Calculated properties

Crystal	Space group	Case	Functional	Relative change in the (001) interplanar spacing [%]
titanium orthosilicate	I-4	biaxial ε∥ = -1%, (001) plane	GGA-PBEsol	1.489
Hf4RhIn	P4/mmm	biaxial ε∥ = +1.2%, (001) plane	r²SCAN	-1.928
GeSi2	I-4m2	biaxial ε∥ = -3%, (001) plane	r²SCAN	2.152
LaPbO2Br	I4mm	biaxial ε∥ = +1%, (001) plane	r²SCAN	-1.279
Ba2ZrTiN4	P4mm	biaxial ε∥ = +1.2%, (001) plane	HSE06	-1.295
Y4Au3Li	P4/mmm	biaxial ε∥ = -2.4%, (001) plane	r²SCAN	2.335
SnGeSi6	P-42m	biaxial ε∥ = +2.4%, (001) plane	r²SCAN	-1.835
Nb5In	P4/mmm	+3.6% biaxial strain in the (001) plane	r²SCAN	-3.195
Ti4Cr	I4/m	-3% biaxial strain in the (001) plane	GGA-PBEsol	2.479
BaSrCu3O5	Amm2	biaxial ε∥ = -3%, (001) plane	r²SCAN	7.497
In2CdF4	I4/mmm	biaxial ε∥ = +3.6%, (001) plane	r²SCAN+rVV10	-2.866
CaPdAl6	P4/mmm	biaxial ε∥ = -1.6%, (001) plane	r²SCAN	1.755
In2BP3	I-4m2	-1.2% biaxial strain in the (001) plane	GGA-PBEsol	0.996
ZrTe	P4/nmm	-2.4% biaxial strain in the (001) plane	r²SCAN+D3(BJ)	1.849
magnesium boronitride	P4/mmm	biaxial ε∥ = -1%, (001) plane	r²SCAN	0.379
digallium tritelluride	I4_1md	biaxial ε∥ = +0.75%, (001) plane	r²SCAN	-0.337
YScV2O8	I-4	-1.5% biaxial strain in the (001) plane	r²SCAN	1.486
TiGeO4	I-4m2	biaxial ε∥ = -3%, (001) plane	HSE06	3.791
AgCu2I4	P-42m	+2.4% biaxial strain in the (001) plane	r²SCAN	-3.457
Ba2InO3F	P4/nmm	-2% biaxial strain in the (001) plane	r²SCAN	1.977
sodium bisulfide	I4/m	biaxial ε∥ = +2.4%, (001) plane	r²SCAN	-0.253
CaAl2Te4	P4/nbm	biaxial ε∥ = -0.5%, (001) plane	r²SCAN	0.183
MgHg4STe4	I-4m2	biaxial ε∥ = +1.5%, (001) plane	r²SCAN	-2.209
SrLa2S2F4	I4/mmm	-0.5% biaxial strain in the (001) plane	HSE06	0.448